First-principles data

When Ca-Nb co-doped wurtzite GaN with 16.7% Ca and 8.33% Nb on the cation sites (fully relaxed, single Ga36Ca8Nb4N48 SQS) is calculated with r²SCAN+rVV10, the mean BEC of Ga perpendicular to c is 2.74 e, the mean transverse (Born) effective charge Z*_T of Ga for displacement and polarization along c is 2.81 e, the mean BEC of Ca perpendicular to c is 2.17 e, the mean transverse (Born) effective charge Z*_T of Ca for displacement and polarization along c is 2.31 e, the mean BEC of Nb perpendicular to c is 3.91 e and the mean transverse (Born) effective charge Z*_T of Nb for displacement and polarization along c is 4.24 e.
When w-GaN:(Zn,O) with Zn substituting 4.17% of cations and O substituting 4.17% of anions (fully relaxed, single Ga46Zn2N46O2 SQS) is calculated with r²SCAN+rVV10, the mean BEC of Ga perpendicular to c is 2.64 e, the mean transverse (Born) effective charge Z*_T of Ga for displacement and polarization along c is 2.77 e, the mean BEC of Zn perpendicular to c is 1.90 e, the mean transverse (Born) effective charge Z*_T of Zn for displacement and polarization along c is 2.08 e, the mean BEC of N perpendicular to c is -2.61 e and the mean transverse (Born) effective charge Z*_T of N for displacement and polarization along c is -2.74 e.